First-principles data

Compound  Space group  Case  Theory  Remark  Surface energy [J/m²]
B2 TiRu(110) surface  -  8.6 Å film  DFT-r2SCAN  -  2.80
InPS2Se2(100) surface  C2  8.8 Å film  PET-MAD-S 1.6 (machine-learned potential)  -  0.33
Mg2Cd2ZnS5  Imm2  (100) surface, 6.0 Å film  r²SCAN+D3(BJ)-ATM  -  0.69
RuCuGa2(110) surface  P4/mmm  4.4 Å film  TM  doubtful: it includes the strain energy of another functional's geometry  1.71
CdSnO3(010) surface  P21/m  11.4 Å film  DFT (LDA)  doubtful: it includes the strain energy of another functional's geometry  1.32
NiBiTe(100) surface  Pmn21  11.9 Å film  MACE-MPA-0 (machine-learned potential)  -  0.57
Hf2Zr2CN(100) surface  Cmmm  15.1 Å film  DFT-PBEsol  -  2.23
Z-phase TaCrN(100) surface  P4/nmm  4.5 Å film  PET-OMat-S (machine-learned potential)  -  2.85
TiTa5  P21/m  (100) surface, 10.7 Å film  DFT-r2SCAN  -  2.87
Pt7Ag5(001) surface  C2/m  20.6 Å film  MACE-MPA-0 (machine-learned potential)  -  1.17
KAcSeTe  R3m  (11-20) surface, 9.3 Å film  SG4  doubtful: it includes the strain energy of another functional's geometry  0.52
LiCo6Ge6(10-11) surface  P6/mmm  3.7 Å film  DFT-r2SCAN  -  1.54
Fe2Pd5(001) surface  C2/c  3.5 Å film  DFT-PBEsol  -  2.03
Mg2GeO4(001) surface  Fddd  10.8 Å film  r²SCAN+D3(BJ)-ATM  -  1.32
In2MnZr2Se6(010) surface  C2/m  11.3 Å film  DFT-PBEsol  -  0.72
Rh3Cu  I4/mmm  (100) surface, 9.3 Å film  optB88-vdW  doubtful: it includes the strain energy of another functional's geometry  2.32
MgB2S4(101) surface  I4/m  12.3 Å film  PBEsol+D3(BJ)  doubtful: it includes the strain energy of another functional's geometry  0.58
MnCu3Al4(110) surface  P4/mmm  6.2 Å film  DFT-PBEsol  -  1.34
YbPtGe(010) surface  Pnma  6.5 Å film  DFT-HSE06  doubtful: it includes the strain energy of another functional's geometry  1.18
YAgSnTe3(001) surface  P21/m  9.4 Å film  r²SCAN+SOC  doubtful: it includes the strain energy of another functional's geometry  0.28
Fe3Ge2(10-11) surface  R-3m  4.2 Å film  DFT-PBEsol  -  1.70
CaIr2Sn2(110) surface  P4/nmm  8.7 Å film  DFT (LDA)  doubtful: it includes the strain energy of another functional's geometry  1.21
Mg3Y3Au2Ga(10-10) surface  P-62m  19.7 Å film  r²SCAN+SOC  doubtful: it includes the strain energy of another functional's geometry  1.34
HgZnTe2(100) surface  Pna21  7.7 Å film  DFT-PBEsol  -  0.20